DFT results

- Ru₂SnPb₃O₉ in P4/mmm, No. 123, under biaxial strain of -1% in the (100) plane: PBEsol electronic DOS in a window of about ±0.4 eV centered on the Fermi energy 0.377 states/eV per atom, spin polarization around the Fermi energy -14.55 %, maximum local spin moment 0.902 μ_B, energy difference ΔE with respect to the unstrained lattice 2.525 meV atom⁻¹, average in-plane stress (σ_xx + σ_yy)/2 (tensile > 0) -3.239 GPa
- WNbS₃Se in C2/m, No. 12: GFN1-xTB (tight binding) (remark: doubtful: the cells may differ in a second way, such as a distortion that only some of them made, so their differences needn't come from the stated change) electronic DOS in a window of about ±0.4 eV centered on the Fermi energy 0.554 states/eV per atom
- NiRh₅Co₁₀ in Pm, No. 6: PBEsol electronic DOS in a window of about ±0.4 eV centered on the Fermi energy 1.185 states/eV per atom, spin polarization around the Fermi energy -15.27 %, maximum local spin moment 1.773 μ_B
- Fe₄LaSb₁₂ in Im-3, No. 204, (111) in-plane biaxial strain of +2.25%, no out-of-plane cell relaxation: PBE electronic DOS in a window of about ±0.4 eV centered on the Fermi energy 0.362 states/eV per atom, spin polarization around the Fermi energy -49.50 %, maximum local spin moment 0.421 μ_B
- Pb₆C₅Ge in P3m1, No. 156: r2SCAN+rVV10 electronic DOS in a window of about ±0.4 eV centered on the Fermi energy 0.175 states/eV per atom
- antiperovskite Co₃ZnC, nonmagnetic calculation: rSCAN (remark: doubtful) electronic DOS in a window of about ±0.4 eV centered on the Fermi energy 0.847 states/eV per atom
- Ti₂TaBa₃O₉ in P4/mmm, No. 123, under biaxial strain of +1% in the (001) plane: r²SCAN electronic DOS in a window of about ±0.4 eV centered on the Fermi energy 0.196 states/eV per atom, energy difference ΔE with respect to the unstrained lattice 2.720 meV atom⁻¹, average in-plane stress (σ_xx + σ_yy)/2 (tensile > 0) 3.542 GPa
- Ti₂WHfO₈ in Imm2, No. 44, uniaxial ε_[010] = -2.4%, ε_⊥ = 0: PBEsol (remark: doubtful: the average over energy may be far from the value at the Fermi level itself, and can even change the other way) electronic DOS in a window of about ±0.4 eV centered on the Fermi energy 0.465 states/eV per atom, spin polarization around the Fermi energy 27.87 %
- ReW₃S₄Se₄ in P3m1, No. 156, under biaxial strain of -2% in the (0001) plane: PBE+D3(BJ) electronic DOS in a window of about ±0.4 eV centered on the Fermi energy 0.195 states/eV per atom, energy difference ΔE with respect to the unstrained lattice 10.99 meV atom⁻¹, average in-plane stress (σ_xx + σ_yy)/2 (tensile > 0) -4.784 GPa
- SrGeTeS₆ in P-31m, No. 162: r²SCAN (remark: doubtful) electronic DOS in a window of about ±0.4 eV centered on the Fermi energy 0.588 states/eV per atom
- VNbTi₂Si₈ in C222, No. 21, sheared by +2.25% between the [010] and [100] axes: PBE electronic DOS in a window of about ±0.4 eV centered on the Fermi energy 0.315 states/eV per atom
- WHfV2O8 in Cmmm, spins alternating (001) planes: vdW-DF electronic DOS in a window of about ±0.4 eV centered on the Fermi energy 0.652 states/eV per atom, maximum local spin moment 1.233 μ_B